AlIn₃P₄ (P-43m) by DFT (PBE) → enthalpy of mixing ΔH_mix from the F-43m end members InP and AlP 10.74 meV atom⁻¹